Q: What does LC-ωPBE-D3(BJ)/SMD//B3LYP-D4 give for the aqueous cleavage of the In-As bond of InCl2(H2O)-AsH2 (a cluster model of InAs) by water (3 further explicit waters, in pure water, hydrolysis) (remark: this method missed its lab check; includes the metal's uptake of water; the metal may hold too few waters)?
A: The complexation free energy at 25 °C (reactant complex minus separated reactants) is 4.2 kJ mol⁻¹, the G(TS1) − G(separated reactants) for H transfer at 25 °C is 69.8 kJ mol⁻¹, the G(intermediate) − G(separated reactants) at 25 °C (bond intact, no new metal-bound group other than water) is 29.4 kJ mol⁻¹, the ΔG_TS2 relative to the free reactants (In-As breaking, T = 25 °C) is 44.8 kJ mol⁻¹ and the free energy of the product complex with respect to the isolated reactants at 25 °C is 36.5 kJ mol⁻¹.

Q: What does PBE0-D3(BJ)/SMD//B3LYP-D4 give for the breaking of the Si-N bond in a cluster model of SiBN, Si(NH2)3-NHBH2, by HF with H3O⁺ participation in the aqueous phase (1 M pre-complexed etchant, +3 explicit H2O, associative route) (remark: this method missed its lab check)?
A: The complexation free energy at 25 °C (reactant complex minus separated reactants) is -33.9 kJ mol⁻¹, the Gibbs free energy change at 25 °C from the separated reactants to transition state 1 (Si-O bond-forming step) is -21.8 kJ mol⁻¹, the Gibbs free energy of the first intermediate (adduct) relative to the separated reactants at 25 °C is -46.0 kJ mol⁻¹, the G(INT2, adduct) − G(separated reactants) at 25 °C is -95.1 kJ mol⁻¹, the ΔG(separated reactants → TS3) at 25 °C with 2 H transfers in TS3 is -77.4 kJ mol⁻¹ and the Gibbs free energy change for forming the third intermediate (adduct) from the isolated reactants at 25 °C is -93.2 kJ mol⁻¹.

Q: What does ωB97M-V/SMD//B3LYP-D4 give for the reaction of H3O⁺(aq) with the SiO2 model cluster Si(OH)2F-OSiH3 that hydrolyzes the Si–O bond (3 extra explicit H2O, [etchant] = 1 M, associative pathway) (remark: this method missed its lab check; probably too high, as the hydronium must stay beside the bond)?
A: The complexation free energy at 25 °C (reactant complex minus separated reactants) is 31.7 kJ mol⁻¹, the Gibbs free energy of the first intermediate (adduct) relative to the separated reactants at 25 °C is 59.5 kJ mol⁻¹, the Gibbs free energy of TS2 (2 H transfers) relative to the separated reactants at 25 °C is 85.7 kJ mol⁻¹, the G(INT2, adduct) − G(separated reactants) at 25 °C is 76.8 kJ mol⁻¹, the G_rel of the 3rd TS (Si-O bond-breaking step, T = 25 °C, zero at isolated reactants) is 79.1 kJ mol⁻¹ and the free energy of the product complex with respect to the isolated reactants at 25 °C is 56.5 kJ mol⁻¹.

Task: estimate the ωB97M-V/C-PCM//B3LYP-D4 result for the wet-chemical oxidation of the Si-Ge bond in SiGe (Si(GeH3)(OH)2-GeH3 cluster) by aqueous H2O2 containing H3O⁺ (3 additional explicit water molecules, 1 M preassociated etchant, stepwise oxidation) (remark: this method missed its lab check).
Answer: complexation free energy at 25 °C (reactant complex minus separated reactants) 7.6 kJ mol⁻¹, ΔG(separated reactants → TS1) for Si-O formation with 2 H transfers at 25 °C 51.5 kJ mol⁻¹, free energy of the adduct intermediate relative to the isolated reactants at 25 °C 49.4 kJ mol⁻¹, relative Gibbs energy of TS2 at 25 °C (forming Ge–O, breaking Si–Ge and O–O, transferring H, separated reactants = 0) 69.1 kJ mol⁻¹ and free energy of the product complex with respect to the isolated reactants at 25 °C -472.5 kJ mol⁻¹

Task: estimate the r2SCAN-D4/SMD//B3LYP-D4 result for the reaction of H3O⁺(aq) with the Al2O3 model cluster Al(OH)F(H2O)-OAl(OH)2(H2O) that hydrolyzes the Al–O bond (hydrolysis in 1 M etchant with 3 extra explicit solvent waters) (remark: this method missed its lab check; includes the metal's uptake of water; the metal may hold too few waters; forms with a further bridge, which can be much lower, were left out).
Answer: complexation free energy at 25 °C (reactant complex minus separated reactants) -63.0 kJ mol⁻¹, transition-state Gibbs energy with respect to the separated reactants (Al–O scission, 25 °C) -8.4 kJ mol⁻¹ and free energy of the product complex with respect to the isolated reactants at 25 °C -22.1 kJ mol⁻¹

Task: estimate the LC-ωPBE-D3(BJ)/SMD//B3LYP-D4 result for the aqueous cleavage of the Si-H bond of SiH3-H by HF (3 further explicit waters, etchant at 1 mol/L, associative path) (remark: this method missed its lab check).
Answer: complexation free energy at 25 °C (reactant complex minus separated reactants) 24.7 kJ mol⁻¹, free energy of the adduct intermediate relative to the isolated reactants at 25 °C 83.2 kJ mol⁻¹ and free energy of the product complex with respect to the isolated reactants at 25 °C -42.1 kJ mol⁻¹

Task: estimate the ωB97M-V/C-PCM//B3LYP-D4 result for the aqueous cleavage of the Si-O bond of Si(OH)-O at a bridgehead of the cage Si(OSiH2O)3SiH (a cluster model of SiO2) by F⁻ (3 further explicit waters, etchant at 1 mol/L, associative path) (remark: this method missed its lab check).
Answer: complexation free energy at 25 °C (reactant complex minus separated reactants) 20.9 kJ mol⁻¹, Gibbs free energy change at 25 °C from the separated reactants to transition state 1 (Si-F bond-forming step) 48.0 kJ mol⁻¹, free energy of the adduct intermediate relative to the isolated reactants at 25 °C 18.0 kJ mol⁻¹, ΔG_TS2 relative to the free reactants (Si-O breaking, T = 25 °C) 49.1 kJ mol⁻¹ and free energy of the product complex with respect to the isolated reactants at 25 °C 17.4 kJ mol⁻¹

Q: What does LC-ωPBE-D3(BJ)/SMD//B3LYP-D4 give for the aqueous cleavage of the Ge-H bond of Ge(GeH3)2(OH)-H (a cluster model of germanium) by HF (3 further explicit waters, etchant at 1 mol/L, direct path with no adduct) (remark: this method missed its lab check)?
A: The complexation free energy at 25 °C (reactant complex minus separated reactants) is 17.2 kJ mol⁻¹, the Gibbs energy of the activated complex minus that of the isolated reactants at 25 °C (Ge–F formation and Ge–H rupture with transfer of hydrogen) is 130.6 kJ mol⁻¹ and the free energy of the product complex with respect to the isolated reactants at 25 °C is -4.3 kJ mol⁻¹.

Task: estimate the LC-ωPBE-D3(BJ)/SMD//B3LYP-D4 result for Si–Si scission by aqueous NH4⁺/HF2⁻ in Si(OH)3-SiH3 (Si cluster model) (1 M pre-complexed etchant, +3 explicit H2O, associative route) (remark: this method missed its lab check).
Answer: complexation free energy at 25 °C (reactant complex minus separated reactants) 14.1 kJ mol⁻¹, Gibbs free energy change at 25 °C from the separated reactants to transition state 1 (Si-F bond-forming step) 44.9 kJ mol⁻¹, Gibbs free energy of the first intermediate (adduct) relative to the separated reactants at 25 °C 31.1 kJ mol⁻¹, Gibbs free energy ΔG at 25 °C of the second transition state, in which the Si–Si bond breaks, referenced to infinitely separated reactants 80.0 kJ mol⁻¹, ΔG of the second intermediate vs. separated reactants (bond broken, new group bound to the center, 25 °C) 63.9 kJ mol⁻¹ and TS3 free energy relative to the reactants at infinite separation (Si-F bond-forming step with H transfer, T = 25 °C) 99.4 kJ mol⁻¹

Task: estimate the r2SCAN-D4/SMD//B3LYP-D4 result for the SiF-NH + F⁻ reaction (aq, Si–N cleavage, corner site of the Si4(NH)6 cage model of silicon nitride, other corners bearing H) (3 extra explicit H2O, [etchant] = 1 M, associative pathway) (remark: this method missed its lab check).
Answer: complexation free energy at 25 °C (reactant complex minus separated reactants) 21.2 kJ mol⁻¹, Gibbs free energy change at 25 °C from the separated reactants to transition state 1 (Si-F bond-forming step) 54.4 kJ mol⁻¹, Gibbs free energy of the first intermediate (adduct) relative to the separated reactants at 25 °C 18.5 kJ mol⁻¹, G(TS2) − G(separated reactants) for H transfer at 25 °C 29.2 kJ mol⁻¹, G(INT2, adduct) − G(separated reactants) at 25 °C 28.0 kJ mol⁻¹ and free energy of the product complex with respect to the isolated reactants at 25 °C -73.0 kJ mol⁻¹

Q: What does LC-ωPBE-D3(BJ)/SMD//B3LYP-D4 give for the splitting of the Si–N linkage of Si(OSiH3)2(OH)-NHSiH3 (a molecular model of silicon oxynitride) by the F⁻ anion in aqueous media (3 extra explicit H2O, [etchant] = 1 M, associative pathway) (remark: this method missed its lab check)?
A: The complexation free energy at 25 °C (reactant complex minus separated reactants) is 26.0 kJ mol⁻¹, the Gibbs free energy change at 25 °C from the separated reactants to transition state 1 (Si-F bond-forming step) is 46.3 kJ mol⁻¹, the Gibbs free energy of the first intermediate (adduct) relative to the separated reactants at 25 °C is 33.3 kJ mol⁻¹, the G(TS2) − G(separated reactants) for H transfer at 25 °C is 71.3 kJ mol⁻¹, the G(INT2, adduct) − G(separated reactants) at 25 °C is 64.9 kJ mol⁻¹ and the Gibbs free energy change at 25 °C from the isolated reactants to the third transition state (transfer of hydrogen) is 65.9 kJ mol⁻¹.

Task: estimate the ωB97M-V/SMD//B3LYP-D4 result for Si–O bond breaking in Si(OH)3-OTi(OH)3 (a cluster representing titanium silicate) via H3O⁺-assisted hydrolysis in water (3 extra explicit H2O, [etchant] = 1 M, associative pathway) (remark: this method missed its lab check; includes the metal's uptake of water; the metal may hold too few waters; forms with a further bridge, which can be much lower, were left out).
Answer: complexation free energy at 25 °C (reactant complex minus separated reactants) 19.9 kJ mol⁻¹, Gibbs free energy change at 25 °C from the separated reactants to transition state 1 (Si-O bond-forming step) 65.5 kJ mol⁻¹, Gibbs free energy of the first intermediate (adduct) relative to the separated reactants at 25 °C 44.5 kJ mol⁻¹, G(INT2, adduct) − G(separated reactants) at 25 °C 61.3 kJ mol⁻¹, G_rel of the 3rd TS (Si-O bond-breaking step, T = 25 °C, zero at isolated reactants) 63.5 kJ mol⁻¹ and free energy of the product complex with respect to the isolated reactants at 25 °C 26.6 kJ mol⁻¹

Q: What does ωB97M-V/C-PCM//B3LYP-D4 give for the aqueous reaction of the HF2⁻ anion with Zn(OH)(H2O)2-OIn(OH)2(H2O) (a model cluster for oxides of In, Ga, Zn or Sn, including IGZO and ITO) that breaks the Zn-O bond (3 extra explicit H2O, [etchant] = 1 M, incoming ligand coordinates to the metal first) (remark: this method missed its lab check; includes the metal's uptake of water; the metal may hold too few waters; forms with a further bridge, which can be much lower, were left out)?
A: The complexation free energy at 25 °C (reactant complex minus separated reactants) is -42.5 kJ mol⁻¹, the Gibbs free energy change at 25 °C from the separated reactants to transition state 1 (Zn-F bond-forming step) is -6.9 kJ mol⁻¹, the G(first intermediate) − G(separated reactants) at 25 °C (intermediate with the bond intact and a new non-water group on the metal) is -48.4 kJ mol⁻¹, the ΔG(separated reactants → transition state 2) for forming the Zn–F bond at 25 °C is -30.2 kJ mol⁻¹, the G_rel of intermediate 2 after coordination of a new non-water ligand to the metal and before bond cleavage (25 °C, reference: separated reactants) is -45.1 kJ mol⁻¹ and the G_rel of the 3rd TS (Zn-O bond-breaking step, T = 25 °C, zero at isolated reactants) is -17.0 kJ mol⁻¹.

Task: estimate the r2SCAN-D4/SMD//B3LYP-D4 result for the breaking of the Si-N bond by HF2⁻(aq) in SiN_x modeled as the cluster Si(NH2)F2-NH2 (3 extra explicit H2O, [etchant] = 1 M, associative pathway) (remark: this method missed its lab check).
Answer: complexation free energy at 25 °C (reactant complex minus separated reactants) 25.2 kJ mol⁻¹, Gibbs free energy change at 25 °C from the separated reactants to transition state 1 (Si-F bond-forming step) 35.5 kJ mol⁻¹, Gibbs free energy of the first intermediate (adduct) relative to the separated reactants at 25 °C -10.6 kJ mol⁻¹, Gibbs free energy of TS2 (2 H transfers) relative to the separated reactants at 25 °C -10.8 kJ mol⁻¹, G(INT2, adduct) − G(separated reactants) at 25 °C -44.0 kJ mol⁻¹ and Gibbs free energy of TS3 (Si-F bond formation) relative to the separated reactants at 25 °C -13.5 kJ mol⁻¹

Task: estimate the r2SCAN-D4/SMD//B3LYP-D4 result for the aqueous oxidation of the Si-H bond of Si(NH2)3-H (a cluster model of hydrogen-rich nitride or polysilazane) by HO2⁻ (3 further explicit waters, etchant at 1 mol/L, multistep oxidation) (remark: this method missed its lab check).
Answer: complexation free energy at 25 °C (reactant complex minus separated reactants) 9.0 kJ mol⁻¹, Gibbs free energy change at 25 °C from the separated reactants to transition state 1 (Si-O bond-forming step) 33.6 kJ mol⁻¹, free energy of the adduct intermediate relative to the isolated reactants at 25 °C 7.5 kJ mol⁻¹, free energy of the second transition state (H–O bond forming, Si–H and O–O bonds breaking, hydrogen transfer) with respect to the isolated reactants at 25 °C 16.8 kJ mol⁻¹ and free energy of the product complex with respect to the isolated reactants at 25 °C -438.2 kJ mol⁻¹

Task: estimate the LC-ωPBE-D3(BJ)/SMD//B3LYP-D4 result for GeH(SiH3)(OH)-H + OH⁻ (aqueous Ge-H cleavage, SiGe cluster model) (3 extra explicit H2O, [etchant] = 1 M, associative pathway) (remark: this method missed its lab check).
Answer: complexation free energy at 25 °C (reactant complex minus separated reactants) 16.5 kJ mol⁻¹, Gibbs free energy of the first transition state (Ge-O bond formation and H transfer) relative to the separated reactants at 25 °C 44.5 kJ mol⁻¹, Gibbs free energy of the first intermediate (adduct) relative to the separated reactants at 25 °C 39.3 kJ mol⁻¹, ΔG of the second intermediate vs. separated reactants (bond broken, new group bound to the center, 25 °C) 93.7 kJ mol⁻¹, Gibbs free energy change at 25 °C from the isolated reactants to the third transition state (transfer of hydrogen) 99.8 kJ mol⁻¹ and free energy of the product complex with respect to the isolated reactants at 25 °C 13.3 kJ mol⁻¹

Q: What does ωB97M-V/SMD//B3LYP-D4 give for the aqueous cleavage of the Si-O bond of Si(OH)3-OSi(OH)F2 (a cluster model of SiO2) by water (3 further explicit waters, in pure water, associative path) (remark: this method missed its lab check)?
A: The complexation free energy at 25 °C (reactant complex minus separated reactants) is 0.3 kJ mol⁻¹, the free energy of the adduct intermediate relative to the isolated reactants at 25 °C is 67.9 kJ mol⁻¹ and the free energy of the product complex with respect to the isolated reactants at 25 °C is 11.8 kJ mol⁻¹.

Q: What does PBE0-D3(BJ)/SMD//B3LYP-D4 give for the wet-etch step in which aqueous HF cleaves the Ge-Ge bond of the GeH(SiH3)2-GeH3 cluster representing SiGe (3 extra explicit H2O, [etchant] = 1 M, direct route, no adduct) (remark: this method missed its lab check)?
A: The complexation free energy at 25 °C (reactant complex minus separated reactants) is 27.1 kJ mol⁻¹, the free-energy barrier from the separated reactants for Ge–F bond formation and Ge–Ge bond cleavage with 4 hydrogen transfers at 25 °C is 174.8 kJ mol⁻¹ and the free energy of the product complex with respect to the isolated reactants at 25 °C is 61.8 kJ mol⁻¹.

Task: estimate the ωB97M-V/C-PCM//B3LYP-D4 result for the aqueous oxidation of the Si-Si bond of SiH2-SiH2 in the ring SiH2(SiH2)4 (a cluster model of amorphous silicon) by HO2⁻ (3 further explicit waters, etchant at 1 mol/L, multistep oxidation) (remark: this method missed its lab check).
Answer: complexation free energy at 25 °C (reactant complex minus separated reactants) 15.1 kJ mol⁻¹, Gibbs free energy change at 25 °C from the separated reactants to transition state 1 (Si-O bond-forming step) 23.5 kJ mol⁻¹, free energy of the adduct intermediate relative to the isolated reactants at 25 °C 8.7 kJ mol⁻¹, G(TS2) − G(separated reactants) for Si–O bond making, Si–Si and O–O bond breaking and H transfer at 25 °C 43.9 kJ mol⁻¹ and free energy of the product complex with respect to the isolated reactants at 25 °C -500.3 kJ mol⁻¹

Q: What does r2SCAN-D4/SMD//B3LYP-D4 give for HF-induced splitting of YCl2(H2O)-OY(OH)2(H2O) (Y2O3 model cluster) at its Y–O bond under aqueous conditions (3 extra explicit H2O, [etchant] = 1 M, incoming ligand coordinates to the metal first) (remark: this method missed its lab check; includes the metal's uptake of water; the metal may hold too few waters; forms with a further bridge, which can be much lower, were left out)?
A: The complexation free energy at 25 °C (reactant complex minus separated reactants) is -110.4 kJ mol⁻¹, the Gibbs free energy change at 25 °C from the separated reactants to transition state 1 (Y-F bond-forming step) is -90.1 kJ mol⁻¹, the G(first intermediate) − G(separated reactants) at 25 °C (intermediate with the bond intact and a new non-water group on the metal) is -128.1 kJ mol⁻¹, the Gibbs free energy of TS2 (2 H transfers) relative to the separated reactants at 25 °C is -99.7 kJ mol⁻¹, the G_rel of intermediate 2 after coordination of a new non-water ligand to the metal and before bond cleavage (25 °C, reference: separated reactants) is -93.0 kJ mol⁻¹ and the G_rel of the 3rd TS (Y-O bond-breaking step, T = 25 °C, zero at isolated reactants) is -89.5 kJ mol⁻¹.

Q: What does ωB97M-V/C-PCM//B3LYP-D4 give for aq. H2O2 oxidation of SiH(SiH3)2-GeH3 (Si-Ge bond, SiGe cluster model) (microsolvated by 3 additional H2O, c(etchant) = 1 mol/L, oxidation in multiple steps) (remark: this method missed its lab check)?
A: The complexation free energy at 25 °C (reactant complex minus separated reactants) is 44.9 kJ mol⁻¹, the free energy of the adduct intermediate relative to the isolated reactants at 25 °C is 112.6 kJ mol⁻¹, the Gibbs energy of the second transition state relative to the separated reactants (Ge-O forms, Si-Ge breaks, O-O breaks and 2 H transfers, 25 °C) is 144.6 kJ/mol and the free energy of the product complex with respect to the isolated reactants at 25 °C is -371.4 kJ mol⁻¹.

Q: What does ωB97M-V/SMD//B3LYP-D4 give for H3PO4-induced Zr–N bond rupture in the oxidized zirconium nitride surface model Zr(OH)3-NHZr(OH)3 under aqueous conditions (3 extra explicit H2O, [etchant] = 1 M, incoming ligand coordinates to the metal first) (remark: this method missed its lab check; includes the metal's uptake of water; the metal may hold too few waters; forms with a further bridge, which can be much lower, were left out)?
A: The complexation free energy at 25 °C (reactant complex minus separated reactants) is -155.8 kJ mol⁻¹, the Gibbs free energy change at 25 °C from the separated reactants to transition state 1 (Zr-O bond-forming step) is -154.1 kJ mol⁻¹, the ΔG of the intermediate vs. separated reactants (bond intact, new ligand other than H2O on the metal, 25 °C) is -193.7 kJ mol⁻¹ and the free energy of the product complex with respect to the isolated reactants at 25 °C is -228.2 kJ mol⁻¹.

Q: What does ωB97M-V/SMD//B3LYP-D4 give for aq. Br2 oxidation of InCl2(H2O)-SbH2 (In-Sb bond, InSb cluster model) (extra explicit H2O: 3, etchant: 1 mol/L, mechanism: one-step oxidation) (remark: this method missed its lab check; includes the metal's uptake of water; the metal may hold too few waters)?
A: The complexation free energy at 25 °C (reactant complex minus separated reactants) is 43.7 kJ mol⁻¹ and the free energy of the product complex with respect to the isolated reactants at 25 °C is -226.1 kJ mol⁻¹.

Q: What does LC-ωPBE-D3(BJ)/SMD//B3LYP-D4 give for the Si(GeH3)2F-GeH3 + CH3C(O)OOH reaction in water (Si-Ge bond oxidation, cluster model of SiGe) (microsolvated by 3 additional H2O, c(etchant) = 1 mol/L, oxidation in multiple steps) (remark: this method missed its lab check)?
A: The complexation free energy at 25 °C (reactant complex minus separated reactants) is 21.6 kJ mol⁻¹, the free energy of the adduct intermediate relative to the isolated reactants at 25 °C is 48.2 kJ mol⁻¹, the Gibbs energy of the second transition state relative to the separated reactants (Ge-O forms, Si-Ge breaks, O-O breaks and 2 H transfers, 25 °C) is 99.0 kJ/mol and the free energy of the product complex with respect to the isolated reactants at 25 °C is -430.4 kJ mol⁻¹.

Task: estimate the PBE0-D3(BJ)/SMD//B3LYP-D4 result for Si–O scission (cluster: Si(CH3)2(OH)-OH, model for: low-k SiCOH, etchant: aq. F⁻) (3 extra explicit H2O, [etchant] = 1 M, associative pathway) (remark: this method missed its lab check).
Answer: complexation free energy at 25 °C (reactant complex minus separated reactants) 20.6 kJ mol⁻¹, Gibbs free energy change at 25 °C from the separated reactants to transition state 1 (Si-F bond-forming step) 84.8 kJ mol⁻¹, free energy of the adduct intermediate relative to the isolated reactants at 25 °C 67.8 kJ mol⁻¹, ΔG_TS2 relative to the free reactants (Si-O breaking, T = 25 °C) 96.7 kJ mol⁻¹ and free energy of the product complex with respect to the isolated reactants at 25 °C 30.0 kJ mol⁻¹

Q: What does ωB97M-V/SMD//B3LYP-D4 give for the hydrolysis of the Ge–H bond in the germanium cluster model GeH(GeH3)(OH)–H in aqueous solution (direct mechanism in pure water, no adduct, 3 extra explicit H2O) (remark: this method missed its lab check)?
A: The complexation free energy at 25 °C (reactant complex minus separated reactants) is 15.7 kJ mol⁻¹, the Gibbs free energy of activation for Ge–O bond formation, Ge–H bond cleavage and 3 H transfers at 25 °C relative to the separated reactants is 163.2 kJ mol⁻¹ and the free energy of the product complex with respect to the isolated reactants at 25 °C is -2.3 kJ mol⁻¹.

Q: What does LC-ωPBE-D3(BJ)/SMD//B3LYP-D4 give for NH3-induced splitting of Ti(OH)3-OTi(OH)3 (TiO2 model cluster) at its Ti–O bond under aqueous conditions (3 extra explicit H2O, [etchant] = 1 M, incoming ligand coordinates to the metal first) (remark: this method missed its lab check; includes the metal's uptake of water; the metal may hold too few waters; forms with a further bridge, which can be much lower, were left out)?
A: The complexation free energy at 25 °C (reactant complex minus separated reactants) is -12.8 kJ mol⁻¹, the Gibbs free energy change at 25 °C from the separated reactants to transition state 1 (Ti-N bond-forming step) is 35.5 kJ mol⁻¹, the G(first intermediate) − G(separated reactants) at 25 °C (intermediate with the bond intact and a new non-water group on the metal) is -2.1 kJ mol⁻¹, the G(TS2) − G(separated reactants) for H transfer at 25 °C is 39.0 kJ mol⁻¹, the G_rel of intermediate 2 after coordination of a new non-water ligand to the metal and before bond cleavage (25 °C, reference: separated reactants) is 22.2 kJ mol⁻¹ and the G_rel of the 3rd TS (Ti-O bond-breaking step, T = 25 °C, zero at isolated reactants) is 46.7 kJ mol⁻¹.

Task: estimate the r2SCAN-D4/SMD//B3LYP-D4 result for the Zr(OH)3-NHZr(OH)3 + OH⁻ reaction in water (Zr–N cleavage, cluster model of an oxidized Zr nitride surface) (hydrolysis in 1 M etchant with 3 extra explicit solvent waters) (remark: this method missed its lab check; includes the metal's uptake of water; the metal may hold too few waters; forms with a further bridge, which can be much lower, were left out).
Answer: complexation free energy at 25 °C (reactant complex minus separated reactants) -151.4 kJ mol⁻¹ and free energy of the product complex with respect to the isolated reactants at 25 °C -184.6 kJ mol⁻¹

Q: What does ωB97M-V/C-PCM//B3LYP-D4 give for the Si-N bond-breaking reaction in wet etching of silicon nitride by aqueous HF plus H3O⁺ (cluster model Si(OH)3-NHSiF3) (1 M pre-complexed etchant, +3 explicit H2O, associative route) (remark: this method missed its lab check)?
A: The complexation free energy at 25 °C (reactant complex minus separated reactants) is 29.4 kJ mol⁻¹, the Gibbs free energy of the first transition state (Si-F bond formation and H transfer) relative to the separated reactants at 25 °C is 64.6 kJ mol⁻¹, the Gibbs free energy of the first intermediate (adduct) relative to the separated reactants at 25 °C is 41.1 kJ mol⁻¹, the G(INT2, adduct) − G(separated reactants) at 25 °C is 9.4 kJ mol⁻¹, the Gibbs free energy change at 25 °C from the isolated reactants to the third transition state (transfer of hydrogen) is 40.8 kJ mol⁻¹ and the Gibbs free energy change for forming the third intermediate (adduct) from the isolated reactants at 25 °C is 6.0 kJ mol⁻¹.

Task: estimate the ωB97M-V/SMD//B3LYP-D4 result for aqueous Si-Ge scission with F⁻ as the etching species (Si(GeH3)2F-GeH3 cluster for SiGe) (3 extra explicit H2O, [etchant] = 1 M, associative pathway) (remark: this method missed its lab check).
Answer: complexation free energy at 25 °C (reactant complex minus separated reactants) 32.4 kJ mol⁻¹, Gibbs free energy of the first intermediate (adduct) relative to the separated reactants at 25 °C 8.3 kJ mol⁻¹, ΔG_TS2 relative to the free reactants (Si-Ge breaking, T = 25 °C) 41.2 kJ mol⁻¹, ΔG of the second intermediate vs. separated reactants (bond broken, new group bound to the center, 25 °C) 39.7 kJ mol⁻¹, ΔG(isolated reactants → IM3) at 25 °C (bond broken and new group on the center in IM3) 44.2 kJ mol⁻¹ and G_rel of the 4th TS (H transfer, 25 °C, zero at separated reactants) 51.6 kJ mol⁻¹

Task: estimate the r2SCAN-D4/SMD//B3LYP-D4 result for the Ge(OH)3-H + H2O2 reaction (Ge–H oxidation, aqueous) (microsolvated by 3 additional H2O, c(etchant) = 1 mol/L, oxidation in multiple steps) (remark: this method missed its lab check).
Answer: complexation free energy at 25 °C (reactant complex minus separated reactants) 15.0 kJ mol⁻¹, ΔG(separated reactants → TS1) for Ge-O formation with 2 H transfers at 25 °C 55.8 kJ mol⁻¹, free energy of the adduct intermediate relative to the isolated reactants at 25 °C 54.1 kJ mol⁻¹, relative free energy ΔG of transition state 2 (H–O formation with rupture of Ge–H and O–O) at 25 °C with the separated reactants taken as zero 91.9 kJ mol⁻¹ and free energy of the product complex with respect to the isolated reactants at 25 °C -362.2 kJ mol⁻¹

Q: What does LC-ωPBE-D3(BJ)/SMD//B3LYP-D4 give for Si–H oxidation in SiH(GeH3)2–H (SiGe cluster model) by H2O2(aq) (microsolvated by 3 additional H2O, c(etchant) = 1 mol/L, oxidation in multiple steps) (remark: this method missed its lab check)?
A: The complexation free energy at 25 °C (reactant complex minus separated reactants) is 26.8 kJ mol⁻¹, the free energy of the adduct intermediate relative to the isolated reactants at 25 °C is 109.4 kJ mol⁻¹, the relative free energy ΔG of transition state 2 (H–O formation with rupture of Si–H and O–O) at 25 °C with the separated reactants taken as zero is 166.0 kJ mol⁻¹ and the free energy of the product complex with respect to the isolated reactants at 25 °C is -392.6 kJ mol⁻¹.